GGA-PBE gives Sc2NiSi2 (No. 127) a net magnetic moment of 0.00 μB/atom. r²SCAN predicts that defect chalcopyrite HgAl2Se4 has a net magnetic moment of 0.00 μB/atom.